First-principles data

4H-SiC [#186], Sc_Si–F_C, 4H polytype, charge -1, spin 1/2, on the hexagonal site of Si and the quasi-cubic site of C, about Cs symmetry, nucleus: Sc with 1 F at 2.02 Å and 3 C at 2.13 to 2.17 Å, part of the defect and with the most spin by DD-PBE0 on HSE06 geometries (remark: transition-metal guests' couplings missed their lab check) => isotropic ⁴⁵Sc hyperfine coupling constant A_iso 15.6 MHz, axial ⁴⁵Sc HFC parameter b (A∥ = A_iso + 2b) 24.0 MHz
baddeleyite-type HfO2, W_Hf–Sc_Hf, charge +2, spin 1/2, about C1 symmetry, nucleus: Sc with 7 O at 2.09 to 2.30 Å, part of the defect, 2.18 Å from the atom with the most spin by HSE06 hybrid DFT (remark: transition-metal guests' couplings missed their lab check) => isotropic ⁴⁵Sc hyperfine coupling constant A_iso -11.2 MHz, axial ⁴⁵Sc HFC parameter b (A∥ = A_iso + 2b) 0.43 MHz